Relaxed structures from a DFT study of the reaction Ir(MeCp)(cod)* → Ir(MeCp)* + cod* on Ir(111) precovered with 3.7 NH per nm²

They can include metastable forms and reference structures, such as a clean host or a free molecule. Learned potentials proposed many of the starting structures, and made any amorphous part.

A slab (H6Ir150N6), relaxed in rev-vdW-DF2 with the first 100 atoms held:
162
Lattice="13.643 0 0 -6.8215 11.8152 0 0 0 32.5" pbc="T T F"
Ir 1.364 0.788 6
Ir 4.093 0.788 6
Ir 6.821 0.788 6
Ir 9.55 0.788 6
Ir 12.279 0.788 6
Ir 0 3.151 6
Ir 2.729 3.151 6
Ir 5.457 3.151 6
Ir 8.186 3.151 6
Ir 10.914 3.151 6
Ir -1.364 5.514 6
Ir 1.364 5.514 6
Ir 4.093 5.514 6
Ir 6.822 5.514 6
Ir 9.55 5.514 6
Ir -2.729 7.877 6
Ir 0 7.877 6
Ir 2.729 7.877 6
Ir 5.457 7.877 6
Ir 8.186 7.877 6
Ir -4.093 10.24 6
Ir -1.364 10.24 6
Ir 1.364 10.24 6
Ir 4.093 10.24 6
Ir 6.822 10.24 6
Ir 0 0 8.228
Ir 2.729 0 8.228
Ir 5.457 0 8.228
Ir 8.186 0 8.228
Ir 10.914 0 8.228
Ir -1.364 2.363 8.228
Ir 1.364 2.363 8.228
Ir 4.093 2.363 8.228
Ir 6.822 2.363 8.228
Ir 9.55 2.363 8.228
Ir -2.729 4.726 8.228
Ir 0 4.726 8.228
Ir 2.729 4.726 8.228
Ir 5.457 4.726 8.228
Ir 8.186 4.726 8.228
Ir -4.093 7.089 8.228
Ir -1.364 7.089 8.228
Ir 1.364 7.089 8.228
Ir 4.093 7.089 8.228
Ir 6.821 7.089 8.228
Ir -5.457 9.452 8.228
Ir -2.729 9.452 8.228
Ir 0 9.452 8.228
Ir 2.729 9.452 8.228
Ir 5.457 9.452 8.228
Ir 0 1.575 10.456
Ir 2.729 1.575 10.456
Ir 5.457 1.575 10.456
Ir 8.186 1.575 10.456
Ir 10.914 1.575 10.456
Ir -1.364 3.938 10.456
Ir 1.364 3.938 10.456
Ir 4.093 3.938 10.456
Ir 6.822 3.938 10.456
Ir 9.55 3.938 10.456
Ir -2.729 6.301 10.456
Ir 0 6.301 10.456
Ir 2.729 6.301 10.456
Ir 5.457 6.301 10.456
Ir 8.186 6.301 10.456
Ir -4.093 8.665 10.456
Ir -1.364 8.665 10.456
Ir 1.364 8.665 10.456
Ir 4.093 8.665 10.456
Ir 6.821 8.665 10.456
Ir -5.457 11.027 10.456
Ir -2.729 11.027 10.456
Ir 0 11.027 10.456
Ir 2.729 11.027 10.456
Ir 5.457 11.027 10.456
Ir 1.364 0.788 12.684
Ir 4.093 0.788 12.684
Ir 6.821 0.788 12.684
Ir 9.55 0.788 12.684
Ir 12.279 0.788 12.684
Ir 0 3.151 12.684
Ir 2.729 3.151 12.684
Ir 5.457 3.151 12.684
Ir 8.186 3.151 12.684
Ir 10.914 3.151 12.684
Ir -1.364 5.514 12.684
Ir 1.364 5.514 12.684
Ir 4.093 5.514 12.684
Ir 6.822 5.514 12.684
Ir 9.55 5.514 12.684
Ir -2.729 7.877 12.684
Ir 0 7.877 12.684
Ir 2.729 7.877 12.684
Ir 5.457 7.877 12.684
Ir 8.186 7.877 12.684
Ir -4.093 10.24 12.684
Ir -1.364 10.24 12.684
Ir 1.364 10.24 12.684
Ir 4.093 10.24 12.684
Ir 6.822 10.24 12.684
Ir 1.371 2.37 14.899
Ir 4.095 2.362 14.916
Ir 6.826 2.352 14.914
Ir 9.55 2.363 14.859
Ir 12.271 2.363 14.896
Ir -2.726 4.727 14.917
Ir 0.004 4.733 14.909
Ir 2.727 4.727 14.857
Ir 5.45 4.729 14.897
Ir 8.189 4.718 14.895
Ir -4.086 7.093 14.914
Ir -1.364 7.093 14.854
Ir 1.365 7.09 14.93
Ir 4.087 7.089 14.915
Ir 6.828 7.095 14.896
Ir 0.001 9.45 14.938
Ir -5.456 9.45 14.859
Ir -2.723 9.453 14.931
Ir 2.723 9.452 14.852
Ir 5.455 9.452 14.916
Ir -6.817 11.809 14.895
Ir -4.086 11.805 14.91
Ir -1.361 11.812 14.855
Ir 1.367 11.813 14.932
Ir 4.084 11.814 14.91
Ir -0.002 1.574 17.078
Ir 2.693 1.56 17.069
Ir 8.203 1.579 17.133
Ir -1.327 3.912 17.068
Ir 6.781 3.96 17.076
Ir -0.007 6.295 17.143
Ir 2.722 6.286 17.134
Ir 5.495 6.327 17.079
Ir 8.192 6.252 17.074
Ir -4.097 8.671 17.141
Ir -1.37 8.657 17.134
Ir 1.375 8.662 17.134
Ir -2.726 11.039 17.136
Ir 0.002 11.033 17.145
Ir 2.733 11.02 17.138
Ir 5.463 11.066 17.066
Ir 10.964 1.549 17.173
Ir 5.466 1.636 17.169
Ir 1.318 3.917 17.162
Ir 4.144 3.908 17.178
Ir 9.549 3.987 17.176
Ir -2.79 6.279 17.175
Ir 4.15 8.623 17.181
Ir 6.778 8.642 17.171
Ir -5.457 11.078 17.162
N 5.456 0.03 18.389
N 9.578 2.377 18.377
N 2.736 4.693 18.372
N -1.387 7.07 18.389
N 2.761 9.436 18.389
N 8.163 9.463 18.372
H 5.456 0.031 19.413
H 9.583 2.375 19.402
H 2.732 4.689 19.396
H -1.388 7.071 19.413
H 2.761 9.435 19.413
H 8.162 9.469 19.396
